Calculated properties

Compound, Symmetry, Case, Functional, Remark, Result
BaPtZn, P63/mmc, -, r²SCAN+SOC, -, DOS near EF (about ±0.4 eV) 0.419 states/eV per atom
Al3B2As5(100), Imm2, 5.6 Å thick film, DFT-HSE06, -, calculated electronic band gap 0.50 eV
TaPd6Cu5, Cmmm, "(010) surface, 11.8 Å film", DFT-PBEsol, -, DOS near EF (about ±0.2 eV) 0.328 states/eV per atom
CuSO4, -, "nitrogen atom occupying an oxygen lattice site (1-fold site) in a sheet, on 1 of 16 sublattice sites", DFT-r2SCAN, not the ground state, substitutional energy 4.02 eV
KIrF6, R-3m, -, DFT-PBEsol, -, magnetic moment per atom 0.25 μB/atom
InAl3As3Sb, P3m1, -, r²SCAN+rVV10+SOC, -, harmonic mean of the directional hole effective masses 0.222 mₑ
Zr3TiS8, -, ultrathin sheet, rev-vdW-DF2, -, electron affinity (EA) 5.74 eV
Cd2HgSeTe2, Cmc21, "gallium atom occupying a cadmium lattice site, doped with 25% gallium", DFT-HSE06, -, calculated max. energy gap near EF 0.520 eV; calculated energy gap between occupied and unoccupied states 0.000 eV
Mo5Si3, C2/c, "zirconium atom occupying a molybdenum lattice site (6-fold site), on 1 of 20 sublattice sites", DFT-HSE06, -, DOS near EF (about ±0.4 eV) 0.451 states/eV per atom
Ti2AlO5(001), Cmcm, 19.3 Å thick film, BLYP+U, doubtful: it includes the strain energy of another functional's geometry, surface energy 1.31 J/m²
Cd5Se3Te2(100), I-4m2, 8.8 Å thick film, rMS-RPBEl, -, IP 5.34 eV
AlSeI, C2/m, "arsenic atom occupying a selenium lattice site, on 1 of 12 sublattice sites", HSE06+D3(BJ), -, calculated max. energy gap near EF 2.500 eV; calculated energy gap between occupied and unoccupied states 0.000 eV
ScNi2Al2, P4/nmm, "tantalum atom occupying a scandium lattice site, on 1 of 8 sublattice sites", optB86b-vdW, -, DOS near EF (about ±0.4 eV) 0.691 states/eV per atom
Sn6Ge9Si, Cm, "neutral tin vacancy (site 6 of 6), cell size N_atoms = 32", DFT-r2SCAN, doubtful: a label or description may not fit the structure that was computed, mean outward relaxation of the nearest neighbours around the defect -0.733 angstrom
anti-ThCr2Si2-type La2BiO2, -, -, DFT-r2SCAN, -, DOS near EF (about ±0.4 eV) 0.165 states/eV per atom
Ti2MoFe, P4/mmm, -, DFT-HSE06, doubtful: it includes the strain energy of another functional's geometry, heat of formation 0.09 eV atom⁻¹
Hf3TiS4, Fmm2, -, RPA@r²SCAN, -, alloy formation enthalpy from the P-6m2 parent compounds TiS and HfS 7.121 meV atom⁻¹
TaNb2Mo3(010), Amm2, 4.8 Å thick film, DFT-HSE06, doubtful: it includes the strain energy of another functional's geometry, surface energy 3.17 J/m²
CaLaPt4, F-43m, "Ni substituting for Pt, 1 in 16", DFT-PBEsol, -, DOS near EF (about ±0.4 eV) 0.594 states/eV per atom
MgHg2ZnS4, R3m, "gold atom occupying a zinc lattice site, on 1 of 4 sublattice sites", DFT-PBEsol, "doubtful: the moment doesn't fit the electron count, so bands are partly filled on this k-mesh", net spin magnetization integrated over the cell 0.555 Bohr magnetons; max. atomic spin moment ms 0.130 Bohr magnetons
Hg2Zn4S3Se3, P3m1, "cadmium atom occupying a mercury lattice site (site 2 of 2), on 1 of 8 sublattice sites", DD-r²SCANH, -, calculated max. energy gap near EF 1.844 eV; calculated energy gap between occupied and unoccupied states 1.844 eV
Y6PtZn5, Cmmm, "(010) surface, 22.3 Å film", HSE12s, -, DOS near EF (about ±0.2 eV) 0.622 states/eV per atom
Hf2Zr5TaON7, P1, far pair, DFT-HSE06, -, DOS near EF (about ±0.4 eV) 0.251 states/eV per atom
Mg4Au2Zn, R-3m, -, vdW-DF-cx, -, DOS near EF (about ±0.4 eV) 0.309 states/eV per atom
NbIrCu4, F-43m, "neutral niobium-on-copper antisite defect, pure-element reservoirs, 24-atom supercell", DFT-PBEsol, -, E_form 1.62 eV
Ge2Si5C, Cm, -, HSE03, -, DOS near EF (about ±0.4 eV) 0.034 states/eV per atom
In2GaAl3N6, Pm, "neutral indium vacancy (site 2 of 2), cell size N_atoms = 24", DFT-r2SCAN, -, mean outward relaxation of the nearest neighbours around the defect 0.137 angstrom; max. displacement of host atoms 0.193 angstrom
ScHfN2(11-20), R-3m, 4.8 Å thick film, r²SCAN+SOC, -, calculated electronic band gap 0.00 eV
Zn3SSe2(100), I-4m2, 3.9 Å thick film, DFT-PBEsol, -, IP 5.77 eV
CsRu2As2, I4/mmm, "neutral interstitial ruthenium, cell size N_atoms = 25", DFT-HSE06, -, DOS near EF (about ±0.4 eV) 0.491 states/eV per atom
SmAu2Si2(100), I4/mmm, 4.3 Å thick film, DFT-HSE06, -, DOS near EF (about ±0.2 eV) 0.463 states/eV per atom; spin polarization near the Fermi level -7.43 %; max. atomic spin moment ms 5.915 Bohr magnetons
Ba2NiO4, I4/mmm, "neutral interstitial barium, cell size N_atoms = 35", OFR2, -, DOS near EF (about ±0.4 eV) 0.648 states/eV per atom